First-principles data

crystal  system  functional  remark  thermochemical threshold at 0 K [eV]
the gas-phase dissociative ionization e⁻ + CClBr2 → CBr2 + Cl⁺ + 2 e⁻  -  r2SCAN-D4//ωB97X-D3(BJ)  not checked against measurements  16.13
Cl⁻ + In(NH$_3$)⁺ ion-pair channel of gas-phase InCl(NH$_3$) under electron impact  -  PBE0-D3(BJ)//ωB97X-D3(BJ)  not checked against measurements  5.95
Cl⁻ production by DEA to gas-phase GeF$_3$Cl with GeF$_3$ as the neutral fragment  -  CCSD(T)//ωB97X-D3(BJ)  not checked against measurements  0.56
gas-phase DEA reaction CHF$_2$Br + e⁻ → CF$_2$Br⁻ + H  -  B2GP-PLYP-D3(BJ)//ωB97X-D3(BJ)  not checked against measurements  1.99
BH$_2$⁻ formation through loss of neutral NH$_2$ in DEA to gaseous BH$_2$(NH$_2$)  -  CCSD(T)//ωB97X-D3(BJ)  not checked against measurements; a ground state's spin is unsure  5.75
the gas-phase dissociative ionization e⁻ + NH2OH → H2NO + H⁺ + 2 e⁻  parent molecule: hydroxylamine  B2GP-PLYP-D3(BJ)//ωB97X-D3(BJ)  this method's mean absolute error is over its lab check's limit  16.67
Cl⁻ production by DEA to gas-phase ReO$_3$Cl with ReO$_3$ as the neutral fragment  -  CCSD(T)//ωB97X-D3(BJ)  not checked against measurements; some of this molecule's thresholds have a large triples correction  0.63
gas-phase dissociative ionization e⁻ + Al(nPr)Cl2 → Al(nPr)Cl + Cl⁺ + 2 e⁻  -  B2GP-PLYP-D3(BJ)//ωB97X-D3(BJ)  not checked against measurements  17.91